CSi5 [R32] | PET-OMat-S (machine-learned potential) | average volume per atom: 16.4 Å³ per atom
L21 UNi$_2$In, (001) biaxial strain, ε$_∥$ = +3.6%, ε$_⊥$ = 0 | DFT (LDA) | calculated E$_g$: 0.00 eV [experiment: unstrained UNi2In (MnCu2Al type, Fm-3m): band gap = 0 eV (a metal, no gap)]
C$_{14}$H$_{12}$Ag$_2$F$_6$N$_4$O$_4$ [P$\bar{1}$, triclinic] | optPBE-vdW | directional harmonic mean hole mass ⟨1/m$_h$*⟩⁻¹: 2.978 mₑ
Pt$_3$Si [Pm$\bar{3}$m, cubic] | DFT-PBEsol | single-crystal elastic constant C44: 78.51 GPa | ν$_H$: 0.377 | polycrystalline longitudinal sound velocity: 4.486 km/s | transverse acoustic velocity v$_T$ in polycrystalline form: 1.991 km/s | Debye temperature from elastic constants: 274.8 K
CaRuCuSi$_2$ [I$\bar{4}$m2, tetragonal], -1% equibiaxial strain in (001) | DFT-r2SCAN (remark: doubtful) | ΔE vs. the undeformed cell: 1.959 meV per atom
TiRh [P4/mmm] | LAK | DOS within ~0.2 eV of E$_F$: 1.086 states/eV per atom | average band velocity magnitude at E$_F$: 3.748 10⁵ m/s
SiC [P3m1] | DFT-PBEsol | incompressibility: 210 GPa [experiment: SiC (phase not stated): bulk modulus = 220 GPa (approximate)]
Ag2PdF3Br [Amm2] | rMGGAC | conduction-band effective mass: 0.91 mₑ
rutile TiO$_2$ | DFT (LDA) | formation energy per atom: -3.39 eV/atom [experiment: formation enthalpy = -218 kcal/mol (rutile, 298 K)]
Co3P [I-4] | SevenNet-l3i5 (machine-learned potential) | formation energy per atom: -0.39 eV/atom
Ba$_2$Ag$_4$Sn$_3$Bi [P$\bar{4}$m2, tetragonal] | DFT-HSE06 | calculated E$_g$: 0.00 eV
AgCu$_8$ [C2/m, monoclinic] | EAM (force field) | lowest optical-branch frequency at the BZ center (negative for an imaginary mode): 99.26 cm⁻¹